NaIn2Se2 [R-3m], spin-orbit: if heavy by r2SCAN → resistivity at 300 K of a square wire 8 nm wide in r2SCAN, with any correction for spin-orbit coupling 117.3 μΩ cm
rhombohedral Ti2V5C4N3 [R-3m], spin-orbit: if heavy by r2SCAN → resistivity at 300 K of a square wire 8 nm wide in r2SCAN, with any correction for spin-orbit coupling 89.7 μΩ cm
monoclinic YZr5N4 (yttrium zirconium nitride) [C2/m] by r2SCAN → resistivity at 300 K of a square wire 8 nm wide in r2SCAN, with any correction for spin-orbit coupling 39.0 μΩ cm, Drude lifetime of the electrons at 300 K in r2SCAN, with any correction for spin-orbit coupling 9.5 fs, phonon-limited resistivity at 77 K by Ziman's formula in r2SCAN, with any correction for spin-orbit coupling 5.27 μΩ cm, plasma energy in r2SCAN, with any correction for spin-orbit coupling 3.14 eV, rise of the phonon-limited resistivity with temperature at 300 K in r2SCAN, with any correction for spin-orbit coupling 0.420 % per K, ratio of the highest to the lowest resistivity by direction in r2SCAN, with any correction for spin-orbit coupling 3.68
rhombohedral PdBe4B (palladium beryllium boride) [R3m], spin-orbit: if heavy by r2SCAN → resistivity at 300 K of a square wire 8 nm wide in r2SCAN, with any correction for spin-orbit coupling 35.0 μΩ cm
cubic ScZrRu2 intermetallic [Fm-3m], spin-orbit: if heavy by r2SCAN → resistivity at 300 K of a square wire 8 nm wide in r2SCAN, with any correction for spin-orbit coupling 17.4 μΩ cm
Zr2CS MAX phase, spin-orbit: if heavy by r2SCAN → resistivity at 300 K of a square wire 8 nm wide in r2SCAN, with any correction for spin-orbit coupling 37.2 μΩ cm